DFT results

| formula | space group | case | functional | remark | result | experiment |
|---|---|---|---|---|---|---|
| tetragonal FeNi | P4mm, tetragonal | - | LDA | - | density of states within about 0.2 eV of the Fermi energy 0.817 states/eV per atom; near-E$_{F}$ spin polarization -3.18 %; maximum site-projected spin moment 2.382 Bohr magnetons | Fe0.5Ni0.5 (alloy, Fm-3m): ordered moment = 2.6 μB (for Fe, neutron diffraction and magnetometry) |
| trigonal Fe$_{3}$Ni$_{2}$Co | P3m1, trigonal | - | PBEsol | - | net spin moment 1.77 μ_B/atom | - |
| monoclinic AlScBi$_{2}$O$_{6}$ | C2/m, monoclinic | - | MACE-MPA-0 (machine-learned potential) | - | atomic volume 13.0 Å³/atom | - |
| rhombohedral TaLaMg$_{2}$O$_{6}$ | R$\bar{3}$, rhombohedral | under biaxial strain of +2% in the (0001) plane | revPBE | - | conduction-band effective mass 1.00 m0 | - |
| rhombohedral TaLi$_{2}$SbO$_{6}$ | R3, rhombohedral | +2.4% biaxial (11$\bar{2}$0) strain at constant perpendicular cell length | SevenNet-0 (machine-learned potential) | - | energy difference ΔE with respect to the unstrained lattice 12.13 meV atom⁻¹; ⟨σ$_{∥}$⟩ (tension positive) 7.108 GPa | - |
| ZrNiAl-type AlPdY | - | -3% biaxial (11$\bar{2}$0) strain at constant perpendicular cell length | PBE | - | density of states within about 0.2 eV of the Fermi energy 0.698 states/eV per atom; energy difference ΔE with respect to the unstrained lattice 26.45 meV atom⁻¹; ⟨σ$_{∥}$⟩ (tension positive) -7.447 GPa | - |
| tetragonal Cu$_{3}$Cl$_{2}$Br | I4/mmm, tetragonal | - | PBE | doubtful: the gap is so narrow that the bands may be crossed or inverted | theoretical energy gap 0.13 eV | - |
| orthorhombic W$_{6}$Ta | Fmmm, orthorhombic | - | PBEsol | doubtful: it includes the strain energy of another functional's geometry | ΔH$_{f}$ -0.02 eV atom⁻¹ | - |